DFT results

Crystal	Space group	Case	Theory	Remark	Lowest optical phonon at the zone centre (negative if imaginary) [cm⁻¹]
CdK2Se4Si	I-4	uniaxial strain ∥ [110]: +1%	DFT (PBE)	-	35.10
Al6NbTi	Cmmm	-	PET-MAD-S 1.6 (machine-learned potential)	-	148.5
h-BN	P6_3/mmc	biaxially strained by -2% in the (0001) plane	rev-vdW-DF2	-	35.83
Ti3AlN	Pm-3m	+3% uniaxial strain along [110]	SevenNet-l3i5 (machine-learned potential)	-	143.8
Al3GaIn2P6	P3m1	-	DFT (PBE)	-	39.74
Ca2Cl2O	Cmmm	-	DFT-LDA	-	-70.17
HLiS	Pmc2_1	uniaxial strain ∥ [010]: -3%	DFT (PBEsol)	doubtful	-28.65
CuAu-type CuInS2	-	uniaxial strain ∥ [100]: -1%	PET-OMAD-S (machine-learned potential)	-	60.94